Calculations on substitutional Rh (Rh<sub>Si</sub>) in diamond cubic Si (charge 0, spin 1/2, about C3v symmetry, nucleus: Si with 4 Si at 2.35 to 2.36 Å, 6.06 Å from the atom with the most spin, mean of 3 alike) with r2SCAN on HSE06 geometries (remark: sensitive to the k-mesh) yield a Voronoi atomic spin population ρ of 0.040 electrons.
With DD-PBE0 on HSE06 geometries, we obtain for the complex formed by P substituting for C and a C vacancy defect (P<sub>C</sub>–Vac<sub>C</sub>) in 4H-SiC (space group P6<sub>3</sub>mc) (4H polytype, charge 0, spin 1/2, on the hexagonal site of C and the quasi-cubic site of C, about Cs symmetry, nucleus: Si with 4 C at 1.88 to 1.89 Å, 3.11 Å from the atom with the most spin, mean of 2 alike) (remark: this charge is never the stable one) a Voronoi atomic spin population ρ of 0.006 electrons.